First-principles data

r2SCAN+rVV10 run on C13H17NO4S (space group P21) finished: S NQCC (absolute value) = 10.5 MHz, frequency of the uppermost S NQR line = 5.63 MHz
r2SCAN run on Pt₉GaAl₂ (space group P4/mmm, No. 123) finished: ħω_p = 4.13 eV, Fermi-surface rms average of vF = 3.76 ×10⁵ m/s, figure of merit ρ0λ = 11.6 ×10⁻¹⁶ Ω m², lowest free-carrier plasma energy = 3.74 eV, plasma frequency along the direction where it is highest = 4.31 eV, resistivity × MFP along the best axis = 10.8 ×10⁻¹⁶ Ω m²
r2SCAN+rVV10 run on C₅H₆OS₂ (space group P2₁/c, No. 14) finished: E above hull = 149 meV/atom, cohesive energy per atom = 4.57 eV atom⁻¹, calculated density = 1.60 g/cm3
HSE06 run on copper(II) hexafluoroantimonate (space group P1̄, No. 2) finished: calculated Eg^dir = 4.72 eV, calculated electronic band gap Eg with SOC included = 4.71 eV
r2SCAN run on La₃Ru₄Ga₄ (space group I4̄3m, No. 217) finished: wavelength of the reflectance dip = 560 nm, dip reflectivity R_dip = 44 %
r2SCAN+rVV10 run on Bi3In3S8 (space group R-3m) (remark: metallic, and in good metals electrons carry most of the heat) finished: Pugh ratio (K/G) = 6.01, compressional wave velocity = 3.67 km s⁻¹, shear wave velocity = 1.35 km s⁻¹, vm = 1.54 km s⁻¹, Debye characteristic temperature = 154 K, minimum phonon thermal conductivity = 0.40 W/m·K
r2SCAN+rVV10 run on K₂BeCl₄ (space group P2₁/m, No. 11) finished: formation energy = -2.1 eV atom⁻¹ [measured: K2BeCl4 (phase not stated): formation enthalpy -1406.7 kJ/mol, or -2.0828 eV/atom (298 K)]
r2SCAN run on CaSc₃Rh₄ (space group R3̄m, No. 166) finished: unscreened Drude plasma frequency ħω_p = 5.24 eV, lowest plasmon frequency = 10.91 eV, −ε1/ε2 at 633 nm = 0.61, opaque-surface solar absorptance α_sol = 39 %, visible transmittance T_vis at a film thickness of 10 nm = 45 %, hyperbolic spectral bandwidth Δ(ħω) = 0.00 eV
r2SCAN run on CaCo₄Ga₈ (space group I4/mmm, No. 139) finished: DOS(EF) = 0.37 per eV per atom
r2SCAN with spin–orbit coupling run on I₃Cl (space group Cmc2₁, No. 36) finished: r2SCAN+SOC band gap = 1.23 eV
r2SCAN run on Ni₉AlSb₂ (space group P4/mmm, No. 123) finished: formation energy = -0.2 eV atom⁻¹
r2SCAN+U shifted to the HSE06 gap run on BaSrVF₆ (space group P3̄1c, No. 163) finished: direct absorption onset at α = 1 μm⁻¹ = 4.91 eV, calculated offset of the absorption onset above the band gap = 1.87 eV, direct absorption onset at α = 10 μm⁻¹ = 9.04 eV, α_dir(589 nm) = 0.00 per μm, theoretical maximum power conversion efficiency of a 0.5 μm thick solar cell from direct absorption = 0.0 %
r2SCAN run on Cu₄AgZn₅ (space group P4/mmm, No. 123) finished: abs. cross section per particle volume (small sphere in water, 400–700 nm) = 26 μm²/μm³, abs. cross section per particle volume (small sphere in water, 700–1350 nm) = 0.48 μm²/μm³
HSE06 run on Rb₂SrBe₂H₈ (space group R3̄m, No. 166) finished: calculated Eg^dir = 5.66 eV, calculated electronic band gap Eg with SOC included = 5.40 eV
r2SCAN run on Sr₂CmOsO₆ (space group P2₁/c, No. 14) finished: Cm magnetic moment = 6.23 μB, magnetic moment at the Os site = -1.36 μB
r2SCAN+rVV10 run on Sr₂Sn₃Bi₃ (space group P6̄2m, No. 189) finished: reflectivity for light of wavelength 450 nm = 60 %, reflectivity for light of wavelength 550 nm = 59 %, reflectivity for light of wavelength 633 nm = 54 %, reflectivity for light of wavelength 650 nm = 53 %